According to r²SCAN, Hf3SnSe8 in P2 has a volumetric mass density of 6.984 g/cm^3, a mean distance to the closest neighbouring atom of 2.626 Å, a length of lattice vector a of 6.033 Å, a cell parameter along the b axis of 7.601 Å, a lattice constant c of 6.667 Å and a conventional unit-cell parameter β of 90.58 degrees.
At the PBEsol level, SrZnSn in P63/mmc shows an E_form of -0.54 eV atom⁻¹.
According to PBE0, Zn2CdBe3Te6 in P3m1, No. 156 has a computed band gap of 2.77 eV.
At the rVV10 level, PtNa2I6 in R-3, No. 148 (uniaxial strain ∥ [11-20]: +3%) shows an energy relative to the unstrained structure of 1.781 meV per atom and an axial stress under uniaxial loading (tensile positive) of 0.546 GPa.
According to PBEsol, Co3Al3Ta2 in C222, No. 21 has a density of electronic states g(E) within roughly 0.4 eV on either side of the Fermi level of 0.947 states/eV per atom, a spin polarization near the Fermi level of 3.30 %, a largest normal-mode wavenumber at the simulation cell's Brillouin-zone center of 402.2 cm⁻¹ and a highest spin magnetic moment among all atomic sites of 0.348 μ_B.
At the PBEsol level, Pd2NiTi2 in Cm, No. 8 shows an atomic volume of 14.1 Å3/atom.
At the r²SCAN level, KCs3S2 in P-4m2, No. 115 shows an atomic volume of 42.8 Å3/atom.
At the HISS level, VLi3Se2Te2 in Cmm2, No. 35 (same cell size and shape as Li3NbSe2Te2) (remark: without LO-TO splitting) shows a highest optical phonon frequency at Γ of 426 cm⁻¹.
At the vdW-DF2 level, B8 barium oxide ((10-10)-plane biaxial strain: +1%) shows an atomic volume of 22.4 Å3/atom.
At the r²SCAN level, mercuric chloride in P3m1, No. 156 (remark: doubtful: it includes the strain energy of another functional's geometry) shows an E_form of -0.72 eV atom⁻¹. When HgCl2 (orthorhombic, Pnma) is measured, the formation enthalpy is -224.3 kJ/mol, or -0.7749 eV/atom.
At the WC level, TiV2SiC4 in P3m1, No. 156 (uniaxial strain ∥ [0001]: +2.25%) shows an atomic volume of 11.5 Å3/atom.
At the PET-OMat-S (machine-learned potential) level, nickel metaphosphate in C2/m, No. 12 (same cell size and shape as NiV2O6) (remark: doubtful: it relaxed to a cell whose proportions differ from the given one's by over 8%; without LO-TO splitting) shows a highest optical phonon frequency at Γ of 1096 cm⁻¹.